Computed values

monoclinic Fe2ScTbSi4(001) [No. 11], spin polarisation off / DFT (r2SCAN) / work function 4.63 eV
cubic Al2Y6O [No. 225] / DFT (r2SCAN) / volume 24.3 Å³ per atom
orthorhombic InSc3O2(001) [No. 59] / DFT (r2SCAN) / work function 4.01 eV
cubic SnPd6La [No. 225] / DFT (r2SCAN) / net magnetic moment 0.00 μB per atom
orthorhombic Sn2ZnCdO6 [No. 73] / DFT (r2SCAN) / net magnetic moment 0.00 μB per atom
marcasite-type cobalt dinitride(101), slab: large / DFT (r2SCAN) / adsorption energy of OH by r2SCAN 0.39 eV / adsorption energy of H2O by r2SCAN -0.57 eV / adsorption energy of OH less that of H2O by r2SCAN 0.96 eV
tetragonal SnAl2S4 [No. 79] / r²SCAN, with faces that a learned potential relaxed and DFT didn't / formation energy of a 5 nm particle, from slabs that a learned potential relaxed and DFT didn't -0.921 eV per atom
Sc2HfTaRu4 [R-3m], (10-10) surface / DFT (r2SCAN) / work function 3.60 eV
rhombohedral BiGeTe3 [No. 148] / HSE06 with spin-orbit coupling / calculated band gap 0.16 eV
triclinic MoCd8Hg3S12 [No. 1] / r²SCAN+rVV10 / largest atomic moment 2.26 μB / magnetisation 0.00 T / size of the spin polarisation at Fermi level 0.00 % / lead of parallel spins over the best other order -5 meV per magnetic atom
tetragonal SnPbRu4Zr2 [No. 123] / DFT (r2SCAN) / shear modulus 105 GPa / Young's modulus 269 GPa
tetragonal Pt8Re(411) [No. 139] / DFT (r2SCAN) / work function 5.44 eV
HgMoO4 [C2/c] / DD-r²SCANH with spin-orbit coupling / calculated band gap 4.12 eV
Mg4Zn4Sn7As16 [P-4] / r²SCAN+rVV10 / net magnetic moment 0.00 μB per atom
tetragonal ZnHg3Te4(102) [No. 121] / r²SCAN+rVV10 / surface energy 0.30 J/m²
monoclinic Sn2CoCe [No. 11] / DFT (r2SCAN) / net magnetic moment 0.00 μB per atom
Hf16AgC12S8 [R-3m] / DFT (r2SCAN) / formation energy -1.23 eV per atom
Nb2O5 [P41212] / DFT (r2SCAN) / formation energy -2.88 eV per atom [measured: Nb2O5 (phase not stated): formation enthalpy -1910 kJ/mol (298 K)]
cubic Cu6MnTa(211) [No. 225] / DFT (r2SCAN) / surface energy 1.67 J/m²
tetragonal AuReTaTi [No. 129] / DFT-PBEsol / density 15.89 g/cm³ / energy above competing phases 5 meV/atom / states at Fermi level 0.35 per eV per atom
orthorhombic CuRhY2As2 [No. 59] / DFT (r2SCAN) / calculated band gap 0.00 eV
triclinic NbGaSi22O48 [No. 1] / hybrid DFT (HSE06) / calculated band gap with spin-orbit coupling 5.83 eV
orthorhombic MgAlO4B [No. 26] / DFT (r2SCAN) / density 3.40 g/cm³ / energy above competing phases 47 meV/atom / cohesive energy 6.23 eV/atom [measured: MgAlO4B (sinhalite, Pnma): density 3.48 g/cm³ (single crystal, natural gem, some iron)]
rhombohedral yttrium orthoborate (YBO3) [No. 167] / DFT (r2SCAN) / formation energy -3.35 eV per atom
triclinic GaRbSi2S6 [No. 1], P atom occupying a S lattice site (P_S) / the study of a defect (r²SCAN, along one configuration coordinate) / defect's Huang-Rhys factor 10.8
orthorhombic cupric molybdate (CuMoO4) [No. 63] / hybrid DFT (HSE06) / calculated least direct gap 3.34 eV
tetragonal ReV2 [No. 139] / DFT (r2SCAN) / shear modulus 128 GPa / Young's modulus 330 GPa
cubic GaSrBaSbO6 [No. 216] / r²SCAN+rVV10 / net magnetic moment 0.00 μB per atom
Ni(NO3)2 [C2/c] / r²SCAN+U+rVV10 / net magnetic moment 0.00 μB per atom
tetragonal GaBe2CuTe4 [No. 82], H interstitial defect (H_i) / the study of a defect (r²SCAN, against HSE06's band edges) / defect's formation energy in mid-gap, under the growth that favours it 2.09 eV
cubic bismuth orthosilicate (Bi4Si3O12) [No. 220], (211)-oriented surface / DFT (r2SCAN) / surface energy 0.97 J/m²
cubic AlCoReSi [No. 216] / DFT (r2SCAN) / bulk modulus 243 GPa